Simulation summary

crystal  system  method  remark  bond dissociation energy at 0 K [eV]
the gas-phase dissociation SiF3(StBu) → SiF2(StBu) + F  -  CCSD(T)//ωB97X-D3(BJ)  not checked against measurements  6.94
unimolecular decomposition of BCl2(NiPr2)(g) to BCl(NiPr2)(g) and Cl(g)  -  B2GP-PLYP-D3(BJ)//ωB97X-D3(BJ)  not checked against measurements  4.98
the gas-phase dissociation NiF(iPr-amd) → Ni(iPr-amd) + F  iPr-amd: N,N'-diisopropylacetamidinato  PBE0-D3(BJ)//ωB97X-D3(BJ)  not checked against measurements  5.01
gas-phase dissociation SbH2(OtBu) → SbH2 + OtBu  -  CCSD(T)//ωB97X-D3(BJ)  not checked against measurements  2.82
the gas-phase dissociation WF5(SH) → WF4(SH) + F  -  CCSD(T)//ωB97X-D3(BJ)  not checked against measurements; some of this molecule's thresholds have a large triples correction  4.15
gas-phase dissociation Si(SiMe3)F3 → SiF3 + SiMe3  -  CCSD(T)//ωB97X-D3(BJ)  not checked against measurements  3.76
gas-phase dissociation GeH3(NEt2) → GeH3 + NEt2  -  CCSD(T)//ωB97X-D3(BJ)  not checked against measurements  3.04
unimolecular decomposition of MoF5(SH)(g) to MoF4(SH)(g) and F(g)  -  CCSD(T)//ωB97X-D3(BJ)  not checked against measurements; some of this molecule's thresholds have a large triples correction  3.05
gas-phase dissociation MgCp(vinyl) → Mg(vinyl) + Cp  -  ωB97M-V//ωB97X-D3(BJ)  not checked against measurements  3.68
gas-phase dissociation SbMe2(OiPr) → SbMe2 + OiPr  -  B2GP-PLYP-D3(BJ)//ωB97X-D3(BJ)  not checked against measurements  3.08
the gas-phase dissociation La(NEtMe)2(OH) → La(NEtMe)(OH) + NEtMe  -  PBE0-D3(BJ)//ωB97X-D3(BJ)  not checked against measurements  3.22
the gas-phase dissociation MoCpF2 → MoF2 + Cp  -  CCSD(T)//ωB97X-D3(BJ)  not checked against measurements; a ground state's spin is unsure  3.67
gas-phase dissociation Hf(NMe2)3(NSi2H6) → Hf(NMe2)3 + NSi2H6  -  ωB97M-V//ωB97X-D3(BJ)  not checked against measurements  5.20
gas-phase dissociation P(iPr)3 → P(iPr)2 + iPr  -  r2SCAN-D4//ωB97X-D3(BJ)  not checked against measurements  2.40
cleavage of the AsH2–NiPr2 bond in gas-phase AsH2(NiPr2)  -  ωB97M-V//ωB97X-D3(BJ)  not checked against measurements  2.16
gas-phase dissociation GaMe2(NC4H8) → GaMe(NC4H8) + CH3  ligand: pyrrolidino  CCSD(T)//ωB97X-D3(BJ)  not checked against measurements  3.32